Simulation summary

2H-TaS2, +3% biaxial strain in the (0001) plane, other dimensions held by r2SCAN+D3(BJ) → lowest zone-center optical phonon frequency (negative if imaginary) 23.74 cm-1
ScInTeS5 (space group No. 1) by LDA → directionally averaged hole effective mass (harmonic mean) 1.515 m0